sapphire (aluminum(III) oxide), pair made of a calcium dopant on an aluminum site and an yttrium dopant on an aluminum site, charge 0, spin 1/2, about C1 symmetry, nucleus: Al with 6 O at 1.84 to 1.98 Å, 1.98 Å from the atom with the most spin by DD-PBE0 on HSE06 geometries → e²qQ/h of ²⁷Al 6.72 MHz, Voronoi spin population of the atom 0.000 electrons
w-aluminium nitride, pair made of a hafnium dopant on an aluminum site and a silicon dopant on an aluminum site, charge +1, spin 1/2, about C1 symmetry, nucleus: Al with 4 N at 1.86 to 1.94 Å, 2.94 Å from the atom with the most spin by DD-PBE0 on HSE06 geometries (remark: sensitive to the k-mesh) → e²qQ/h of ²⁷Al 6.05 MHz, Voronoi spin population of the atom 0.058 electrons